DFT results

compound	space group	system	functional	remark	result
ordered Mg0.75Zn0.25Te	P-43m	-	r2SCAN+rVV10	-	computed direct band gap 2.42 eV
α-MgAgSb	-	-	DFT (r2SCAN)	-	theoretical density 6.26 g/cm³; E_compound − E_competing phases 22 meV per atom
Lu2CdS4	Fd-3m	-	r2SCAN+rVV10	-	enthalpy of formation -1.92 eV per atom
YMoN3	C2/c	-	G0W0@r2SCAN (with r2SCAN's spin-orbit coupling added)	-	computed direct bandgap Eg,dir (G0W0 with SOC) 3.27 eV; computed offset of the smallest direct gap above the band gap in G0W0 with SOC 0.19 eV
HgBeTe2	I-42d	(102) slab	DFT (r2SCAN)	-	valence band maximum below the vacuum level 5.36 eV
alpha-Zn3V2O8	-	-	r2SCAN+D4	-	enthalpy of formation -2.19 eV per atom
Fe9Ir3B4	Pm	(11-1) surface	RPBE	-	RPBE adsorption energy of H -0.62 eV; *CO adsorption energy ΔE from RPBE -1.552 eV; ΔE(*H) − ΔE(*CO) (GGA-RPBE) 0.93 eV
CuSbS	Pnma	-	DFT (r2SCAN)	-	lowest energy change on exchanging the positions of two dissimilar atoms 1.40 eV
SrPd2Zn3	P6/mmm	-	DFT (r2SCAN)	-	net magnetization 0.00 μB per atom
Mn5Si	C2/m	(11-2) surface	DFT (r2SCAN)	-	surface energy per unit area 1.57 J m-2
Zn2SnS4	I-42m	-	r2SCAN+rVV10	-	hydrogenic donor binding energy 53.6 meV; orbit radius of a donor electron in the hydrogenic model 15.5 Å; ε_static (point-charge screening) 8.7
MgZn2Se3	Cc	-	evGW0	-	computed VBM–CBM gap 3.50 eV
Cs2Se2	Pbam	interstitial H	r2SCAN+rVV10, against HSE06's band edges	-	energy of the defect's acceptor level (E_VBM = 0) 0.80 eV; trap depth of the deepest defect level, relative to the nearest band edge 0.80 eV; formation energy of interstitial H⁺ with the Fermi level at the valence band maximum 0.83 eV
Cd2Ga2Se5	P21	-	hybrid DFT (HSE06)	-	computed direct band gap 2.19 eV; computed Eg^SOC 2.06 eV
Sb3Te2	R-3m	-	r2SCAN+rVV10	-	cell volume per atom 31.2 Å3/atom
MnFeCo6	Amm2	Be interstitial defect	DFT (r2SCAN)	-	single-atom beryllium binding energy in the host -2.45 eV; change in cell volume induced by one extra beryllium atom 10.7 Å^3; change in total cell magnetisation on addition of one beryllium atom -0.66 Bohr magnetons
Na15Ba12MoAs16	Cm	-	r2SCAN+rVV10	-	cell volume per atom 27.7 Å3/atom
ordered AgInTe0.5Se1.5	C2	-	DFT (r2SCAN)	-	shear modulus of elasticity 14 GPa; Young's modulus 37 GPa
CaIrSn2	Cmcm	(010) slab	DFT (r2SCAN)	-	surface energy per unit area 0.74 J m-2
LiPdSn2	Fm-3m	-	r2SCAN+rVV10	-	cell volume per atom 18.8 Å3/atom
Bi7Al8W(BO3)16	C2	-	DFT (r2SCAN)	the magnetic order is undecided	net magnetization 0.04 μB per atom
Ti9C2N4	P-3c1	(01-14) slab	DFT (r2SCAN)	-	work function 2.94 eV
pilsenite (Bi4Te3)	R-3m	-	vdW-DF-cx	-	enthalpy of formation -0.17 eV per atom
Zr48CrSi15	P1	-	DFT (r2SCAN)	-	theoretical density 6.07 g/cm³; E_compound − E_competing phases 39 meV per atom; cohesion energy 5.96 eV per atom; total density of states (TDOS) at EF 0.94 per eV per atom